Calculated properties

According to rev-vdW-DF2//r2SCAN+rVV10, the reaction O-H* + In(NMe2)3 → O-In(NMe2)2* + HNMe2 (first ligand exchange) on low-cristobalite SiO2(101) carrying 4.9 single (Q³) SiOH groups per 100 Å² (cell area 1.63 nm²) (remark: r2SCAN+rVV10 missed its lab check on barriers; no saddle was found; other bonds change too) has a maximum rise in energy from any state to a later one on the full reaction and desorption profile of 0.92 eV.
According to r2SCAN+rVV10, the etch step (*N)2(*NH)SiF + HF(g) + H2O(g) → (*N)(*NH)SiF2 + *NH + H2O(g) (HF breaking the Si-N back bond (to *N), with H2O as the proton's relay) on β-Si3N4(0001) passivated by 6.0 NH2 and 6.0 NH per nm² (1.50 nm² supercell) (remark: this method missed its lab check on barriers; a barrierless path may exist; a better way to the gas may need less; a higher saddle may lie on the way; the saddle covers only a later part of the step) has an effective activation energy Ea,eff (largest uphill climb from any state to a later one, desorption included) of 1.45 eV.
At the rev-vdW-DF2//r2SCAN+rVV10 level, the etch step *RuO2 + *F → RuO2F(g) (the Ru is an adatom, and takes F from the terrace) on Ru(10-10) with 1.1 F per nm² on its terrace (0.92 nm² cell) (remark: not checked against measurements; its electronic state is in doubt; r2SCAN+rVV10's magnetism here may be an artefact; the open-shell product is less sure) shows an effective activation energy Ea,eff (largest uphill climb from any state to a later one, desorption included) of 6.33 eV.
At the HSE06-D3(BJ)//r2SCAN+rVV10 level, the ligand transfer F* + Al(CH3)3 → CH3* + AlF(CH3)2, which hands CH3 to a top Hf atom (originally bonded to 6 F; already with 2 CH3 in place of as many F) on HfF4(100) (1.52 nm² cell) (remark: r2SCAN+rVV10 missed its lab check on barriers; a higher saddle may lie on the way; a lower path may exist; the barrier may be largely the molecule's release from another site; the ligand ends on another atom; the product has a lower form; the saddle covers only part of the step; the saddle may be that of another motion) shows an effective activation energy Ea,eff (largest uphill climb from any state to a later one, desorption included) of 2.63 eV.
At the RPBE//r2SCAN+rVV10 level, the reaction O-H* + InMe3 → O-InMe2* + CH4 (first ligand exchange) on hydroxylated bixbyite In2O3(111) with 3.4 bridging OH/nm² (1.78 nm² supercell) (remark: r2SCAN+rVV10 missed its lab check on barriers; the path ends above the lowest product, and the step's own rise may be far lower) shows a maximum uphill energy along the full pathway through desorption, from any state to any later one of 0.47 eV.
At the r2SCAN+rVV10 on rescaled rev-vdW-DF2 geometries level, F migration toward the interior of NiSi at its Ni/Si-terminated (111) facet (axis convention b < a < c, the least-bound F of an adlayer with θ(F) = 5.2 nm⁻² (4 per cell), other F atoms remaining on the surface, hop from the preferred adsorption site to the preferred site 0–2.15 Å deep) (remark: not checked against measurements; a whole plane shifted sideways, so it may depend on the slab's size; the saddle leads to a state with another adatom moved) shows an overall barrier height excluding zero-point energy of 4.47 eV.
According to HSE06-D3(BJ)//r2SCAN+rVV10, the ligand transfer F* + Ga(CH3)3 → CH3* + GaF(CH3)2, which hands CH3 to a top La atom (originally bonded to 9 F) on (0001) facet of LaF3 (1.33 nm² supercell) (remark: r2SCAN+rVV10 missed its lab check on barriers; a higher saddle may lie on the way; a lower path may exist; the ligand ends on another atom) has an effective activation energy Ea,eff (largest uphill climb from any state to a later one, desorption included) of 2.70 eV.
According to r2SCAN+rVV10, the ligand transfer F* + CH3COOH → CH3COO* + HF, which hands CH3COO to a top Zr atom (originally bonded to 6 F) on β-ZrF4(100) (1.54 nm² cell) (remark: this method missed its lab check on barriers; a lower path may exist; the product has a lower form) has an effective activation energy Ea,eff (largest uphill climb from any state to a later one, desorption included) of 1.94 eV.